DFT (PBE) run on Eu2NF2 (P-3m1) finished: mass density = 7.31 g/cm³, energy relative to the most stable decomposition products = 13 meV atom⁻¹, cohesive energy E_c = 4.92 eV per atom, Fermi-level density of states = 1.50 per eV per atom
DFT (r2SCAN) run on Fe₄BaRbP₄ (No. 65) finished: mass density = 4.82 g/cm³, energy relative to the most stable decomposition products = 5 meV atom⁻¹, cohesive energy E_c = 4.14 eV per atom, Fermi-level density of states = 0.65 per eV per atom
DFT (r2SCAN) run on ZnCs₂SiO₄ (No. 8) finished: mass density = 5.14 g/cm³, energy relative to the most stable decomposition products = 16 meV atom⁻¹, cohesive energy E_c = 4.64 eV per atom
DFT (r2SCAN) run on Co9Ni (R-3m) finished: mass density = 9.14 g/cm³, energy relative to the most stable decomposition products = 22 meV atom⁻¹, cohesive energy E_c = 4.71 eV per atom, Fermi-level density of states = 0.81 per eV per atom
DFT (r2SCAN) run on Co₃Y₂ (No. 64) finished: mass density = 6.52 g/cm³, energy relative to the most stable decomposition products = 14 meV atom⁻¹, cohesive energy E_c = 4.60 eV per atom, Fermi-level density of states = 0.68 per eV per atom
DFT (r2SCAN) run on OsFe₂O₆ (No. 162) finished: mass density = 7.28 g/cm³, cohesive energy E_c = 5.22 eV per atom, Fermi-level density of states = 0.124 per eV per atom
r2SCAN+U+rVV10 run on Fe₂LiCl₅ (No. 141) finished: mass density = 2.54 g/cm³, energy relative to the most stable decomposition products = 119 meV atom⁻¹
r2SCAN+rVV10 run on BaRa₂Na₃P₃ (No. 193) finished: mass density = 4.71 g/cm³, energy relative to the most stable decomposition products = 43 meV atom⁻¹, cohesive energy E_c = 3.05 eV per atom
DFT (r2SCAN) run on K₂GeAs₂ (No. 72) finished: mass density = 3.23 g/cm³, energy relative to the most stable decomposition products = -39 meV atom⁻¹, cohesive energy E_c = 2.78 eV per atom
DFT (r2SCAN) run on IrMgCaH₅ (No. 129) finished: mass density = 5.25 g/cm³, energy relative to the most stable decomposition products = 13 meV atom⁻¹, cohesive energy E_c = 3.39 eV per atom
DFT (r2SCAN) run on CaB2O4 (C2/c) finished: mass density = 2.72 g/cm³, energy relative to the most stable decomposition products = 25 meV atom⁻¹, cohesive energy E_c = 6.60 eV per atom; vs experiment: CaB2O4 (calciborite, Pccn): density = 2.88 g/cm³
DFT (r2SCAN) run on HgNi₄Th (No. 216) finished: mass density = 12.35 g/cm³, cohesive energy E_c = 4.49 eV per atom, Fermi-level density of states = 0.418 per eV per atom
r2SCAN+rVV10 run on CoNaKO₃ (No. 4) finished: mass density = 2.98 g/cm³, energy relative to the most stable decomposition products = 49 meV atom⁻¹, cohesive energy E_c = 4.07 eV per atom
r2SCAN+rVV10 run on rhombohedral TiBaO₃ finished: mass density = 6.03 g/cm³, energy relative to the most stable decomposition products = -49 meV atom⁻¹, cohesive energy E_c = 6.63 eV per atom; vs experiment: TiBaO3 (P4mm): density = 6.017 g/cm³ (theoretical (fully dense) density)
DFT (r2SCAN) run on CrMnSm₂O₆ (No. 14) finished: mass density = 7.30 g/cm³, energy relative to the most stable decomposition products = 24 meV atom⁻¹
DFT (r2SCAN) run on Al₁₀Ir₃Os₃Re₄ (No. 99) finished: mass density = 13.05 g/cm³, cohesive energy E_c = 6.22 eV per atom, Fermi-level density of states = 0.26 per eV per atom